* monoclinic Co₃Pt₇ (No. 12): DFT-PBEsol lattice constant a 13.76 Å, lattice constant b 3.804 Å, lattice constant c 5.389 Å, density 18.52 g/cm³, mean distance to the nearest neighbour 2.632 Å, β of the conventional cell 101.5 °
* hexagonal BiRh₆Sn₃Sr (No. 187): r²SCAN-L density of states within about 0.4 eV of the Fermi level 0.484 states/eV per atom
* triclinic C₁₀H₁₅N₃O₈ (No. 1), under 4 GPa pressure: HSE06+D3 lattice constant a 4.878 Å, lattice constant b 7.641 Å, lattice constant c 7.825 Å, density 1.899 g/cm³, mean distance to the nearest neighbour 1.102 Å, shortest distance from N to its first shell of neighbours 1.024 Å
* rhombohedral Pt₇Ta₆ (No. 166): PET-OMat-S (machine-learned potential) shear modulus (Hill average) 55.03 GPa, Young's modulus (Hill average) 153.2 GPa, elastic constant C11 408.5 GPa, elastic constant C12 181.9 GPa, elastic constant C13 126.0 GPa, elastic constant C33 433.9 GPa
* trigonal Co₂Rh₃Ru (No. 156): DFT-r2SCAN net magnetic moment 0.8 μB per atom
* orthorhombic FeNb₈ (No. 69): DFT-HSE06 volume 17 Å³ per atom
* tetragonal Hf₄ScTl₅ (No. 123): PET-OMat-S (machine-learned potential) shear modulus (Hill average) 35.66 GPa, Young's modulus (Hill average) 93.37 GPa, elastic constant C11 131.1 GPa, elastic constant C12 56.65 GPa, elastic constant C13 58.08 GPa, elastic constant C33 126.2 GPa
* orthorhombic Cs₂HfNa₂S₄ (No. 21): DFT-r2SCAN hole mass (harmonic mean over directions) 1.840 m_e
* La2Zn3In5 (C2): DFT-r2SCAN mean distance from the In site to its first shell of neighbours 2.827 Å
* hexagonal FeHf₂N (No. 194): DFT-HSE06 (remark: doubtful) formation energy -0.8 eV per atom
* cubic BaCuZn₃ (No. 221), lattice parameters set to BaPtZn₃ values: SG4 density of states within about 0.2 eV of the Fermi level 0.623 states/eV per atom
* monoclinic Ga₅InSe₃Te₃ (No. 8), -0.5% (001) biaxial strain: DFT-r2SCAN calculated band gap 1.3 eV
* orthorhombic F₆NO₂V (No. 65): HSE06+D3 longest distance from N to its first shell of neighbours 1.122 Å
* tetragonal ordered Hf₀.₂₅Zr₀.₇₅O₂ (No. 121), +1.5% (100) biaxial strain: DFT-r2SCAN median energy of the optical transitions 8.704 eV, energy relative to the unstrained cell 5.853 meV/atom, mean in-plane stress, positive in tension 5.717 GPa
* orthorhombic As₂Au₅Sn (No. 71): DFT-PBEsol (remark: without LO-TO splitting) highest zone-center phonon frequency 168 cm⁻¹
* NbWS2Se2 (Pm), -0.8% biaxial strain in the (001) plane: v2-sregTM density of states within about 0.4 eV of the Fermi level 0.376 states/eV per atom
* ZnPtSn (F-43m): DFT-r2SCAN calculated band gap 0.0 eV
* monoclinic Se₂Sn₂Te₃Zn₃ (No. 12): DFT-r2SCAN mean distance from the Zn site to its 6 nearest neighbours 2.855 Å
* tetragonal Al₄Gd₂NiSi₂ (No. 139): DFT-PBEsol volume 18 Å³ per atom
* Mg5Sc3 (I4/mmm): MACE-MPA-0 (machine-learned potential) (remark: without LO-TO splitting) highest zone-center phonon frequency 246 cm⁻¹
* trigonal Co₃Ni₅Si₄ (No. 156): BEEF-vdW density of states within about 0.4 eV of the Fermi level 0.676 states/eV per atom, spin polarisation near the Fermi level -5.14 %, largest spin moment on one atom 0.300 μB
* CaMgCu2Al2 (P-3m1): DFT (LDA) (remark: doubtful: it includes the strain energy of another functional's geometry) formation energy -0.2 eV per atom
* triclinic ordered Sr₂AsCl₀.₅Br₀.₅ (No. 2), under 1.5 GPa pressure: DFT-HSE06 calculated band gap 1.2 eV
* tetragonal Ag₄CdLa₅ (No. 123): OFR2 (remark: doubtful: it includes the strain energy of another functional's geometry) formation energy -0.3 eV per atom
* SbGaO2S (P4mm): DFT-PBEsol (remark: without LO-TO splitting) highest zone-center phonon frequency 526 cm⁻¹
* hexagonal NbScZr₆ (No. 187): DFT-PBEsol density of states within about 0.2 eV of the Fermi level 1.093 states/eV per atom
* tetragonal AgCu₂PS₄ (No. 121): N12 bulk modulus 76 GPa
* trigonal Al₂In (No. 164), -2% (0001) biaxial strain: DFT-r2SCAN strain normal to the (0001) plane 1.906 %
* monoclinic ordered Cd₀.₁₂₅Hg₀.₃₇₅Mg₀.₅S₀.₂₅Se₀.₇₅ (No. 8), uniaxial strain ε = +2% along [010]: N12-SX calculated smallest direct gap 1.115 eV
* monoclinic As₂GaIn₅Sb₄ (No. 6): DFT-r2SCAN (remark: doubtful) density of states within about 0.4 eV of the Fermi level 0.451 states/eV per atom
* monoclinic ordered Hf₀.₄Zr₀.₆Se₀.₈Te₁.₂ (No. 8), uniaxial strain ε = -4.5% along [100]: HSE06+D3(BJ) density of states within about 0.4 eV of the Fermi level 0.125 states/eV per atom
* TlMgSbBr6 (P312), at 0.5 GPa: DFT-r2SCAN mean electron effective mass 1.06 electron masses